Computed values

At the DFT (PBEsol) level, AuCo3In4 in P3m1 shows a magnetic moment of 0.49 μB/atom.

At the PW91 level, NaLiV2Se4 in P2/m (+1.5% uniaxial strain along [001]) shows a magnetic moment of 0.50 μB/atom.

At the DFT-LDA level, RuCo3Si4 in R3 (+1.5% biaxial strain in the (0001) plane) shows a magnetic moment of 0.00 μB/atom.

According to DFT (PBE), monoclinic HfCo2NiSi4 in #6 (fixed HfCo2PdSi4 cell) has a magnetic moment of 0.01 μB/atom.

According to PBE+D3(BJ), hexagonal WVS2Se2 in #187 has a magnetic moment of 0.14 μB/atom.

According to DFT (PBE), rhombohedral LiFe6Ga4 in #166 (biaxially strained by -4.5% in the (0001) plane, cell otherwise fixed) has a magnetic moment of 1.02 μB/atom.

At the DFT-LDA level, trigonal HfVNbS6 in #156 (fixed HfZrNbS6 cell) shows a magnetic moment of 0.12 μB/atom.

According to DFT (PBE), hexagonal PdRuSi in #189 ((0001) plane strained biaxially by -1%) has a magnetic moment of 0.00 μB/atom.

At the PW91 level, orthorhombic FeIrNi2 in #25 (external pressure of 12 GPa) shows a magnetic moment of 0.91 μB/atom.

According to DFT (PBEsol), orthorhombic Fe2Co in #69 (biaxially strained by +1.5% in the (010) plane, cell otherwise fixed) has a magnetic moment of 2.25 μB/atom.

At the HSE06 hybrid DFT level, tetragonal ordered EuS0.5Te0.5 in #123 shows a magnetic moment of 3.50 μB/atom.

According to MS2, tetragonal AgIrCo2 in #123 has a magnetic moment of 1.26 μB/atom.

According to r2SCAN meta-GGA, tetragonal Fe2ReO6 in #136 has a magnetic moment of 0.00 μB/atom.

At the BLYP level, Fe2Ge in P63/mmc shows a magnetic moment of 1.15 μB/atom.

According to DFT (PBEsol), tetragonal Co2Mn in #140 has a magnetic moment of 0.85 μB/atom.

At the AM05 level, hexagonal ordered CoCuIn0.5Al0.5 in #187 shows a magnetic moment of 0.31 μB/atom.